First-principles data

With LDA, we obtain for Na2MnF6 [P-31m, No. 162] (spins alternating (10-10) planes) (remark: doubtful: it includes the strain energy of another functional's geometry) a ΔE vs. FM start of 0.24 meV per Mn atom.
With HSE06, we obtain for Ba2MnB2O6 [C2/m, No. 12] (spins alternating (110) planes) (remark: doubtful: it includes the strain energy of another functional's geometry) a ΔE vs. FM start of -3.89 meV per Mn atom.